ZrVNbN3 in P3m1, #156 by PBEsol -> lowest zone-centre optic mode frequency (negative when imaginary) 135.1 cm^-1
MgBiO3 in R-3, #148, -2% biaxial strain in the (10-10) plane by HISS -> lowest zone-centre optic mode frequency (negative when imaginary) 102.4 cm^-1
ordered MgS0.5Te0.5 in P3m1, #156, -2% uniaxial strain along [0001] by r²SCAN -> lowest zone-centre optic mode frequency (negative when imaginary) 32.17 cm^-1
Ca8SnGeP2 in I4/mmm, #139, at 2 GPa by LDA -> lowest zone-centre optic mode frequency (negative when imaginary) 84.86 cm^-1
Ba2H3Cl in P-3m1, #164 by r²SCAN -> lowest zone-centre optic mode frequency (negative when imaginary) 70.93 cm^-1, ε∞ (isotropic average) 3.828, zero-frequency electronic refractive index (directional average) 1.956, optical anisotropy Δn (ne − no) -0.123
Lu2AsBi in R-3m, #166, +2.4% biaxial strain in the (0001) plane, other dimensions held by CHGNet 0.3.0 (machine-learned potential) -> lowest zone-centre optic mode frequency (negative when imaginary) 30.43 cm^-1
NaLiZnPbSe4 in Pc, #7 by PBEsol -> lowest zone-centre optic mode frequency (negative when imaginary) 31.11 cm^-1
Y3Au2Ga in P4/mmm, #123, +1.5% uniaxial strain along [100] by HSE06 -> lowest zone-centre optic mode frequency (negative when imaginary) 46.58 cm^-1